First-principles data

At the SCAN level, Pd2B in Pnnm (ε_biax = +2.25% in the (001) plane) shows a density of states within about 0.2 eV of the Fermi level of 0.266 states/eV per atom.
According to MS2, Pt6GaSn in Fm-3m (pressurized to 12 GPa) has a density of states within about 0.2 eV of the Fermi level of 0.457 states/eV per atom.
Experimentally, unstrained Ag3Sn (Cu3Ti type (oP8), Pmmn) has a density of 9.93 g/cm³. According to r2SCAN meta-GGA, Ag3Sn in P63/mmc (ε_biax = -1.6% in the (10-10) plane) has a lattice constant c of 4.707 Å, a density of 9.840 g/cm³, a mean distance to the nearest neighbour of 2.918 Å, a shortest distance from Sn to its first shell of neighbours of 2.949 Å, a longest distance from Sn to its first shell of neighbours of 3.055 Å and a strain normal to the (10-10) plane of 2.116 %.
According to r2SCAN meta-GGA, LaPt2Pb2 in P4/nmm (with the lattice vectors of LaPt2Ge2) has a mean distance to the nearest neighbour of 2.652 Å and a mean distance from the Pb site to its first shell of neighbours of 2.539 Å.